Crystal; Space group; Theory; Mean O NN distance [Å]; Mean S NN distance [Å]
monoclinic Li2N2S5O; No. 5; LDA; 1.278; 1.662